Computed values

| Compound | System | Functional | Remark | Adsorption energy difference from the bare surface (positive if weaker) [eV] |
|---|---|---|---|---|
| atomic Zn adsorbed on Ru(0001) precovered with 15.7 Zn per nm² | 1.59 nm² cell | RPBE//rev-vdW-DF2 | the same calculation in rev-vdW-DF2 missed its lab check on clean surfaces; the clean surface's cell may differ in width | 1.02 |